Simulation summary

When IrAlS [Pmn2_1] is calculated with r2SCAN (remark: without LO-TO splitting), the highest zone-center phonon frequency is 446 cm⁻¹. When Cs2AgCl7 [I4/mmm] is calculated with r2SCAN, the volume is 31.2 Å³ per atom.